Computed values

| compound | space group | case | method | remark | result | expt. |
|---|---|---|---|---|---|---|
| Pt2Mo-type VNi2 | Immm | +1.5% biaxial strain in the (010) plane, other dimensions held | DFT (PBE) | - | N(E) within ~0.2 eV of EF 0.885 states/eV per atom; average Fermi velocity 3.350 10⁵ m/s | - |
| trigonal TiCu | P3m1, #156 | - | DFT (r2SCAN) | - | N(E) within ~0.2 eV of EF 0.979 states/eV per atom | - |
| trigonal IrNi2Si6 | P-3m1, #164 | - | DFT (PBEsol) | doubtful | N(E) within ~0.2 eV of EF 0.279 states/eV per atom | - |
| orthorhombic Pt3Cd3Ga2 | Pmm2, #25 | under 8 GPa pressure | DFT (PBEsol) | - | N(E) within ~0.2 eV of EF 0.333 states/eV per atom | - |
| hexagonal MoP | P-6m2, #187 | under biaxial strain of -2.4% in the (0001) plane | DFT (PBE) | - | N(E) within ~0.2 eV of EF 0.363 states/eV per atom; average Fermi velocity 6.585 10⁵ m/s; total energy per atom referenced to zero strain 20.71 meV atom⁻¹; average in-plane stress (tensile positive) -9.560 GPa | - |
| orthorhombic NiS3 | Pmmm, #47 | - | DFT (PBE) | - | N(E) within ~0.2 eV of EF 0.522 states/eV per atom | - |
| RuNb2N3 | P-3m1 | - | DFT (r2SCAN) | - | N(E) within ~0.2 eV of EF 0.339 states/eV per atom | - |
| tetragonal Ba2SbNbO6 | P4/mmm, #123 | - | r²SCAN+rVV10 | doubtful | N(E) within ~0.2 eV of EF 0.154 states/eV per atom | - |
| MoRe3 | P-6m2 | - | SCAN | - | N(E) within ~0.2 eV of EF 0.943 states/eV per atom; average Fermi velocity 4.274 10⁵ m/s | - |
| orthorhombic Pd2MnPt3Ni2 | Cmmm, #65 | lattice fixed to that of Fe2MnPt3Ni2 | LDA (VWN) | - | N(E) within ~0.2 eV of EF 1.426 states/eV per atom; spin polarization P close to the Fermi level -2.96 %; largest atomic spin magnetic moment 3.113 Bohr magnetons | - |
| tetragonal Ag2CuAl | I-4m2, #119 | - | r²SCAN+D3(BJ) | - | N(E) within ~0.2 eV of EF 0.298 states/eV per atom; average Fermi velocity 10.71 10⁵ m/s | - |
| NbWTe4 | - | sheet, +1% uniaxial strain along a shortest lattice vector | DFT (PBEsol) | doubtful: the average over energy may be far from the value at the Fermi level itself, and can even change the other way | N(E) within ~0.2 eV of EF 0.654 states/eV per atom | - |
| monoclinic TaSnS4 | P2/m, #10 | - | PBE+D3(BJ) | - | N(E) within ~0.2 eV of EF 0.409 states/eV per atom | - |
| Au3CuSi4 | P2/m | - | DFT (PBEsol) | - | N(E) within ~0.2 eV of EF 0.343 states/eV per atom | - |
| V | Im-3m | at 20 GPa | DFT (LDA) | - | N(E) within ~0.2 eV of EF 1.603 states/eV per atom; average Fermi velocity 4.378 10⁵ m/s; orientationally averaged unscreened plasma frequency 8.991 eV; product of resistivity and electron mean free path, averaged over directions 3.182 10⁻¹⁶ Ω m² | V (Im-3m) at ambient pressure: plasma energy 5.2 eV |
| orthorhombic Ru2CoCu | Pmmm, #47 | +3% biaxial strain parallel to (001), zero out-of-plane strain | DFT (PBEsol) | doubtful | N(E) within ~0.2 eV of EF 1.468 states/eV per atom; average Fermi velocity 2.797 10⁵ m/s; total energy per atom referenced to zero strain 37.33 meV atom⁻¹; average in-plane stress (tensile positive) 15.34 GPa | - |